Calculated properties

elementary step MoOCl₄* → MoCl₄* + O* on O-covered Mo(110) with 10.7 preadsorbed O atoms per nm², 1.12 nm² cell | rev-vdW-DF2 (remark: this method missed its lab check on clean surfaces' barriers; the layer rearranges into a higher form than its reference, and a lower one may exist; a pose with a barely broken bond is lower; an adsorbed state may be short-lived; it may split as it lands; the layer has a lower arrangement that the search missed; the barrier may be far too high, as the path may not begin at the reactant's lowest pose) | barrier height from the adsorbed reactant to the transition state 0.88 eV
the reaction CH3O* → CH3* + O* on Rh(111) | r2SCAN+rVV10//rev-vdW-DF2 (remark: the same calculation in rev-vdW-DF2 missed its lab check; the slab's lower magnetic state isn't used) | barrier height from the adsorbed reactant to the transition state 1.42 eV
reaction Co(CH3NC(CH3)NCH2)* → Co* + CH3NC(CH3)NCH2* on Co/Si-terminated CoSi(100) precovered with 6.8 SiCl per nm², 1.17 nm² cell | rev-vdW-DF2 (remark: this method missed its lab check on clean surfaces' barriers; the layer has a lower arrangement that the search missed; the saddle has no imaginary mode on a rigid slab; the layer rearranges into a lower form than its reference) | barrier height from the adsorbed reactant to the transition state 0.21 eV
decomposition of surface-bound Ir(CH₃C(O)CC(CH₃)O) to adsorbed Ir and adsorbed CH₃C(O)CC(CH₃)O on iridium (111) | optB88-vdW//rev-vdW-DF2 (remark: the same calculation in rev-vdW-DF2 missed its lab check) | barrier height from the adsorbed reactant to the transition state 0.83 eV
MoO₂Cl₂* dissociation to MoOCl₂* + O* over Si-precovered, Si-terminated tetragonal MoSi₂(112) (16.9 adatoms/nm²), 1.24 nm² cell | rev-vdW-DF2 (remark: this method missed its lab check on clean surfaces' barriers; the surface itself rearranges; the layer rearranges into a lower form than its reference; the layer has a lower arrangement that the search missed; the saddle has no imaginary mode on a rigid slab; counts from the reactant's rearranged layer; the top may be too high, as its layer is in a higher form than the reactant's; the saddle is mainly another motion than the bond's breaking; further bonds break past the saddle) | barrier height from the adsorbed reactant to the transition state 0.13 eV
surface reaction HCl(ads) → Cl(ads) + H(ads) on Al-terminated Al₃Ti(110) | optB88-vdW//rev-vdW-DF2 (remark: the same calculation in rev-vdW-DF2 missed its lab check) | barrier height from the adsorbed reactant to the transition state 0.19 eV | transition-state energy relative to the gas-phase reactant -0.09 eV
the reaction CHNH2* → NH2* + CH* on Si-terminated TiSi(210) (axes b < c < a) | rev-vdW-DF2 (remark: this method missed its lab check) | barrier height from the adsorbed reactant to the transition state 1.10 eV
COH* dissociation into OH* and C* on the Al-terminated RuAl(100) surface | r2SCAN+rVV10//rev-vdW-DF2 (remark: the same calculation in rev-vdW-DF2 missed its lab check) | barrier height from the adsorbed reactant to the transition state 0.05 eV
reaction Al(N(CH3)2)(EtCp)* → Al(EtCp)* + N(CH3)2* on Al/Ir-terminated IrAl(110) | RPBE//rev-vdW-DF2 (remark: the barrier may be far too high, as the path may not begin at the reactant's lowest pose) | barrier height from the adsorbed reactant to the transition state 0.86 eV
CHCHCHC* → CCHCHC* + H* on the Si-terminated C54-TiSi₂(111) surface | RPBE//rev-vdW-DF2 (remark: the surface itself rearranges) | barrier height from the adsorbed reactant to the transition state 1.14 eV
CH₃NH* dissociation to CH₃N* + H* on the NiSi(111) surface exposing both Ni and Si | r2SCAN+rVV10//rev-vdW-DF2 (remark: the same calculation in rev-vdW-DF2 missed its lab check) | barrier height from the adsorbed reactant to the transition state 0.79 eV
the reaction CH3CH(C)NCHCNC(CH2)CH2* → CH3CH(C)NCHCNC(CH)CH2* + H* on Ni(111) | rev-vdW-DF2 (remark: this method missed its lab check) | barrier height from the adsorbed reactant to the transition state 1.08 eV
surface reaction Al(C₂H₅)₃(a) → Al(C₂H₅)₂(a) + C₂H₅(a) on Al-terminated θ-CuAl₂(001) prefunctionalized with 1.1 acac groups/nm², 1.83 nm² cell, acac: acetylacetonate | rev-vdW-DF2 (remark: this method missed its lab check on clean surfaces' barriers; the surface itself rearranges; it may split as it lands) | barrier height from the adsorbed reactant to the transition state 0.28 eV
the reaction Zn(C2H5)* → Zn* + C2H5* on W(110) | optB88-vdW//rev-vdW-DF2 (remark: the same calculation in rev-vdW-DF2 missed its lab check) | barrier height from the adsorbed reactant to the transition state 0.28 eV
reaction Ru(acac)2* → Ru(CH3C(O)CC(CH3)O)(acac)* + H* on Ru/Si-terminated CsCl-type RuSi(110), acac: acetylacetonate | r2SCAN+rVV10//rev-vdW-DF2 (remark: the same calculation in rev-vdW-DF2 missed its lab check) | barrier height from the adsorbed reactant to the transition state 2.14 eV
reaction Ru(C2H5)Cp(CO)2* → Ru(C2H5)(CO)2* + (Cp)* on Ru(0001) precovered with 7.5 NH per nm², 1.59 nm² cell | r2SCAN+rVV10//rev-vdW-DF2 (remark: the same calculation in rev-vdW-DF2 missed its lab check on clean surfaces' barriers) | barrier height from the adsorbed reactant to the transition state 2.01 eV | transition-state energy relative to the gas-phase reactant -0.42 eV
SiI₃OC(CH₃)(CHC(CH₃)(O))(a) fragmentation to acac(a) + SiI₃(a) on (011)-oriented IrSi with a terminating layer of Si (axes chosen so that b < a < c), acac: acetylacetonate | rev-vdW-DF2 (remark: this method missed its lab check; a lower, chelated state may have been missed; only an estimate, as no saddle converged; further bonds break past the saddle) | barrier height from the adsorbed reactant to the transition state 0.80 eV
reaction Ni(iPr-amd)2* → Ni(CH3CH(CH3)NC(CH3)NC(CH3)CH3)(iPr-amd)* + H* on Al/Ni-terminated NiAl(110) precovered with 0.6 iPr-amd per nm², 1.64 nm² cell, iPr-amd: N,N'-diisopropylacetamidinate | optB88-vdW//rev-vdW-DF2 (remark: the same calculation in rev-vdW-DF2 missed its lab check on clean surfaces' barriers) | barrier height from the adsorbed reactant to the transition state 1.18 eV | transition-state energy relative to the gas-phase reactant -0.32 eV
*CH₃OH → *CH₂OH + *H on t-WSi₂(112) (tetragonal phase, Si-terminated) | optB88-vdW//rev-vdW-DF2 (remark: the same calculation in rev-vdW-DF2 missed its lab check) | barrier height from the adsorbed reactant to the transition state 1.57 eV | transition-state energy relative to the gas-phase reactant 0.85 eV
elementary step CH₃CCH* + * → CH₂CCH* + H* on CoSi₂(111) with Si termination | optB88-vdW//rev-vdW-DF2 (remark: the same calculation in rev-vdW-DF2 missed its lab check) | barrier height from the adsorbed reactant to the transition state 1.47 eV | transition-state energy relative to the gas-phase reactant -0.81 eV
decomposition of surface-bound SiCl₂CH₃ to surface-bound CH₃ and SiCl₂ on silicon-terminated NiSi₂(111) | r2SCAN+rVV10//rev-vdW-DF2 (remark: the same calculation in rev-vdW-DF2 missed its lab check) | barrier height from the adsorbed reactant to the transition state 1.84 eV
the reaction Ta(CH3)3Cl* → Ta(CH3)3* + Cl* on Si-terminated TaSi2(10-12) | r2SCAN+rVV10//rev-vdW-DF2 (remark: the same calculation in rev-vdW-DF2 missed its lab check) | barrier height from the adsorbed reactant to the transition state 0.35 eV
AlCl₂I* dissociation to AlCl₂* + I* on the Al₃Sc(111) surface exposing both Al and Sc | r2SCAN+rVV10//rev-vdW-DF2 (remark: the same calculation in rev-vdW-DF2 missed its lab check) | barrier height from the adsorbed reactant to the transition state 0.11 eV | transition-state energy relative to the gas-phase reactant -2.13 eV
CH₂CHCH₂* dissociation to CH₂CHCH* + H* on the RhAl(110) surface exposing both Al and Rh | r2SCAN+rVV10//rev-vdW-DF2 (remark: the same calculation in rev-vdW-DF2 missed its lab check) | barrier height from the adsorbed reactant to the transition state 1.00 eV